DFT results

compound, symmetry, theory, remark, result
MgZnO2, R3m, DFT-PBEsol, without LO-TO splitting, top zone-centre optical mode 542 cm⁻¹
rhombohedral BaAl2TiO6, "R32, rhombohedral", PBE+U, -, average volume per atom 11 Å³ per atom